DFT results

[DFT-HSE06] interstitial H near the interfaces of HfO2 on an interfacial SiO2 layer on Si(110), upper (110) Si/SiO2 face, interface 1, 6.5 Å into Si, bonded to 2 Si (charge +1) or 1 Si (charge -1) (remark: one site in one model; this method missed its lab check): a_iso (29Si, atom with the most spin, q = 0) = -110.5 MHz